When the neutral point defect V$_{Se}$ in BaSe$_{2}$Te (C2/c) (32-atom cell, from the pure elements) is calculated with PET-MAD-S 1.6 (machine-learned potential), the formation energy E$_{f}$ is 0.74 eV.
When BiCd$_{2}$O$_{6}$Y (R3) is calculated with DFT-HSE06, the calculated energy of the lowest unoccupied state relative to the highest occupied state is 2.581 eV.
We ran DFT-PBEsol on a (110)-oriented surface of CaNbO$_{4}$ (P$\bar{1}$) (3.7 Å film) and found that its electron affinity χ is 3.20 eV.
We ran r2SCAN+rVV10 on ordered PbS$_{0.75}$Se$_{0.25}$ (P2/m) and found that its lattice parameter along the a axis is 8.476 Å, its lattice constant b is 5.993 Å and its lattice constant c is 9.476 Å.
When the neutral point defect V$_{Au}$ (site 2 of 3) in Au$_{3}$InZr$_{4}$ (P4/mmm) (32-atom cell, from the pure elements) is calculated with MS-B86bl (remark: doubtful: it includes the strain energy of another functional's geometry), the formation energy E$_{f}$ is 2.85 eV.
We ran DFT-r2SCAN on the (001) surface of AuSnSb (P213) (6.6 Å film) (remark: doubtful: the cells may differ in a second way, such as a distortion that only some of them made, so their differences needn't come from the stated change) and found that its E$_{surf}$ is 0.51 J/m^2.
We ran MS-B86bl on a (110)-oriented surface of AlMnRuTi (F$\bar{4}$3m) (6.3 Å film) (remark: doubtful: it includes the strain energy of another functional's geometry) and found that its E$_{surf}$ is 2.17 J/m^2.
We ran DFT-PBEsol on a (010)-oriented surface of BiOsSe (P2$_{1}$/c) (6.4 Å film) and found that its E$_{surf}$ is 1.05 J/m^2.
We ran DFT-HSE06 on the neutral point defect V$_{Al}$ (site 1 of 3) in Al$_{4}$Ba$_{2}$MgZn$_{3}$ (P$\bar{4}$m2) (30-atom cell) and found that its mean density of states in a window of roughly ±0.4 eV centred on E$_{F}$ is 0.457 states/eV per atom.
When Ga2Te5 (Cmc21) is calculated with SevenNet-l3i5+D3(BJ) (machine-learned potential), the formation energy per atom is -0.22 eV per atom.
When a neutral Au-on-Cd antisite in Cs2AuCdO (P-1) (30-atom cell, from the pure elements) is calculated with DFT-HSE06 (remark: doubtful: it includes the strain energy of another functional's geometry), the formation energy E$_{f}$ is 0.58 eV.
When a (010)-oriented surface of Co$_{2}$LaY (Amm2) (8.0 Å film) is calculated with DFT-PBEsol, the mean density of states in a window of roughly ±0.2 eV centred on E$_{F}$ is 0.946 states/eV per atom.
When Ru4GeSi3 (P4/mmm) is calculated with r2SCAN+SOC, the mean density of states in a window of roughly ±0.4 eV centred on E$_{F}$ is 0.141 states/eV per atom.
When ordered Sr$_{0.8}$Ca$_{0.2}$Te (I4/mmm) is calculated with DFT-HSE06, the lattice parameter along the a axis is 4.696 Å, the lattice constant c is 33.15 Å, the D$_{calc}$ is 4.673 g/cm3, the avg. NN distance r$_{NN}$ is 3.279 Å and the separation of the closest pair of atoms is 3.227 Å.
When the point defect S$_{Te}$ (site 1 of 2) in SnTe$_{2}$ (P6$_{3}$mc) (1 in 16) is calculated with r2SCAN-L, the mean density of states in a window of roughly ±0.4 eV centred on E$_{F}$ is 0.457 states/eV per atom.
We ran r2SCAN+D3(BJ) on a two-dimensional structure of F$_{6}$MgMo (C2/m) (2 layers) and found that its E$_{vac}$ − E$_{VBM}$ is 6.58 eV.
We ran rVV10 on the point defect Ta$_{W}$ (site 1 of 2) in MoS$_{8}$SnW$_{2}$ (Pmm2) (1 in 4) and found that its substitutional energy is -1.18 eV.
When S$_{4}$SnTi (C2/m) is calculated with r2SCAN+D3(BJ), the lattice parameter along the a axis is 13.08 Å, the lattice constant b is 3.532 Å, the lattice constant c is 6.229 Å, the D$_{calc}$ is 3.834 g/cm3, the avg. NN distance r$_{NN}$ is 2.470 Å and the average distance between Sn and its 6 nearest neighbours is 2.545 Å.
We ran DFT-r2SCAN on a (100)-oriented surface of AuFrSe (Cmcm) (14.6 Å film) and found that its E$_{surf}$ is 0.16 J/m^2.
When the neutral point defect Li$_{i}$ in Ni$_{2}$O$_{6}$PbPt (R3) (40-atom cell) is calculated with DFT-r2SCAN, the mean density of states in a window of roughly ±0.4 eV centred on E$_{F}$ is 0.194 states/eV per atom, the total spin moment per cell is 0.081 μ_B and the largest local magnetic moment (spin contribution) is 1.604 μ_B.
When CaCr2B6 (Immm) is calculated with OFR2, the average volume per atom is 9.1 A^3/atom.
We ran DFT-r2SCAN on the neutral point defect V$_{F}$ in F$_{4}$K$_{2}$Pd (P4/mmm) (28-atom cell) and found that its average outward displacement of the defect's nearest neighbors is -0.096 Å and its largest displacement of a host atom is 0.146 Å.
When a (100)-oriented surface of Au$_{3}$Bi$_{2}$Sb (Cmcm) (13.6 Å film) is calculated with DFT-r2SCAN, the avg. NN distance r$_{NN}$ is 2.840 Å, the vertical distance between the film's topmost and bottommost nuclei is 11.43 Å and the separation of the closest pair of atoms is 2.794 Å.
When AlGa$_{5}$P$_{6}$Si$_{6}$ (Cm) is calculated with DFT-PBEsol, the total (electronic + ionic) dielectric constant is 12.8.